r2SCAN run on InP, S on the P site complexed with N on the P site, charge +1, Cs symmetry, atom: the defect's N, with 4 In as neighbours finished: largest wavenumber from the one-atom partial Hessian (rest of the lattice frozen) = 447 cm⁻¹, second-highest vibrational wavenumber from the single-atom partial Hessian (all other atoms frozen) = 424 cm⁻¹, single-atom vibrational frequency in the softest direction with all other atoms frozen = 407 cm⁻¹